{"formula": "oxygen adatom on a single layer of MoSi2N4 in vacuum, with no substrate", "xc": "rev-vdW-DF2", "remark": "not checked against measurements", "binding energy of the free neutral atom to the sheet (positive if bound) [eV]": 2.50}
{"formula": "MgAlSi", "sg": "Pnma", "case": "r2SCAN structure, axes b < a < c", "xc": "PBEsol", "specific Sharvin conductance, (001) plane [×10¹⁵ S/m²]": 0.591, "specific Sharvin conductance, (100) plane [×10¹⁵ S/m²]": 0.317, "specific Sharvin conductance, (010) plane [×10¹⁵ S/m²]": 0.677, "specific Sharvin conductance, (110) plane [×10¹⁵ S/m²]": 0.605, "specific Sharvin conductance, (101) plane [×10¹⁵ S/m²]": 0.444, "specific Sharvin conductance, (011) plane [×10¹⁵ S/m²]": 0.647}
{"formula": "M-phase (P21/c) Hf0.5Zr0.5O2 (-101) film with 8 layers of metal ions and vacuum on both sides", "case": "35 Å² in-plane cell with alternate Hf and Zr layers, 1 O removed and 1 NH substituted at each of the two surfaces", "xc": "one-shot HSE06 on r2SCAN+rVV10 orbitals and geometries", "remark": "not checked against measurements; sensitive to the arrangement of H; the k-mesh can miss a band edge", "electron affinity (EA) based on the bulk conduction band edge, averaged over the top and bottom surfaces [eV]": 1.63}
{"formula": "Ir cluster with 5 atoms on Ti(0001)", "case": "most stable of the structures adsorbed flat", "xc": "PBEsol", "remark": "the program warned about an electronic state; the slab's magnetism may be an artefact", "smallest Ir-Ir separation within the cluster [Å]": 2.61, "shortest distance to a surface Ti atom [Å]": 2.30, "Hirshfeld-partitioned net spin moment on the supported cluster [μ_B]": 0.0, "adhesion energy relative to the free cluster frozen in its supported geometry (positive = bound) [eV]": 32.76}
{"formula": "the gas-phase ligand exchange WCl6 + Si2H6 → WHCl5 + SiH3SiH2Cl", "xc": "ωB97X-D3(BJ)", "length of the reacting W–Cl bond in the first reactant [Å]": 2.27, "BO_Mayer(W–Cl) of the reacting bond in reactant 1": 1.17, "Hirshfeld atomic charge on tungsten in reactant 1 [e]": 0.57, "bond distance d(Si–H) (reactant 2, reacting bond) [Å]": 1.49, "Mayer's bond order for the reacting silicon-hydrogen bond in the second-listed reactant": 0.95, "second reactant's Hirshfeld charge on the reaction-site silicon atom [e]": 0.2}
{"formula": "GaN(0001), with H on three in four of the top Ga atoms", "case": "surface Ga atom (bonded to H and 3 N; level with the surface's top heavy atom; one of 9 alike)", "xc": "HSE06 ΔSCF on r2SCAN+rVV10 geometries", "remark": "its lab check passed, but had no case like this; the slab has an unscreened polarization field; its calibration, in a metal, may not carry over", "Ga 2p3/2 CEBE (vs. vacuum, calibrated to one measured line) [eV]": 1122.51}
{"formula": "InGaZnO4 (R3m) with Lu on 6.25% of the Zn sites (7.7×10²⁰ cm⁻³)", "case": "crystal with Ga and Zn in separate layers, periodic array of neutral dopants, at the undoped r2SCAN lattice, no spin-orbit coupling", "xc": "TASK on r2SCAN geometries", "remark": "not checked against measurements", "Fermi energy measured from the bottom of the conduction band for rigid filling of the undoped host bands with as many electrons [eV]": 0.918, "DOS(EF) of the pristine host under equivalent rigid-band electron doping [per eV per cm³]": 1.5e+21}
{"formula": "the reaction C2* → 2 C* on Mo(110)", "xc": "harmonic transition-state theory on r2SCAN+rVV10//rev-vdW-DF2", "remark": "the same calculation in rev-vdW-DF2 missed its lab check on barriers", "log10 kf(200 °C) in s⁻¹": -5.6, "log10 kf(300 °C) in s⁻¹": -2.3, "log10 kf(400 °C) in s⁻¹": 0.1, "log10 of the reverse rate constant in s⁻¹ at 300 °C, per site at unit coverages": -1.9}
{"formula": "Cu (copper)", "sg": "Fm-3m", "case": "complex of an interstitial B atom and a substitutional S_Cu defect, 108-site cell, 1.83 Å separation, no common host neighbours, B with 4 Cu neighbours", "xc": "PBEsol on rescaled r2SCAN geometries", "remark": "not checked against measurements; the lone B has another site of nearly the same energy", "binding energy of the complex (positive if association is favoured) [eV]": 0.523}
{"formula": "InGaZnO4 in the amorphous phase", "case": "Ga atom (bonded to 4 O; to 5 O without the defect; 2.48 Å from the defect) at an O vacancy (charge 0; the missing O was bonded to 2 Ga and 1 Zn; nearest metals Ga at 1.3 Å, Zn at 1.9 Å, Ga at 2.5 Å, Ga at 3.1 Å and Zn at 3.4 Å)", "xc": "LAK on r2SCAN geometries", "remark": "such values missed their lab check; a learned potential made the glass", "⁷¹Ga NMR quadrupolar coupling parameter C_Q [MHz]": 11.1}
{"formula": "hydrogen-terminated Si(001) 2×1 surface", "case": "band of the bend of SiH bonded to B and two Si (mixed with the rock of BH2 bonded to two Si; the higher in wavenumber of 2 such; one mode per cell) at the reacting site after the step BH3(g) + H* → BH2* + H2(g) (at a surface Si atom), A_cell = 2.4 nm²", "xc": "r2SCAN+rVV10", "remark": "the product may have lower forms", "harmonic vibrational frequency [1/cm]": 629, "harmonic frequency with H replaced by D [1/cm]": 489}
{"formula": "gas-phase reaction Ir(iPr-amd)(cod) → Ir(iPr-amd) + cod", "case": "cod: 1,5-cyclooctadiene, iPr-amd: N,N'-diisopropylacetamidinato", "xc": "a collision-limit estimate on ωB97M-V//PBE0-D3(BJ)", "remark": "not checked against measurements", "log10 of the upper-bound first-order rate constant (s⁻¹) in the high-pressure limit at 200 °C": -29.1, "log10 of the upper-bound first-order rate constant (s⁻¹) in the high-pressure limit at 300 °C": -20.3, "log10 of the upper-bound first-order rate constant (s⁻¹) in the high-pressure limit at 400 °C": -14.1}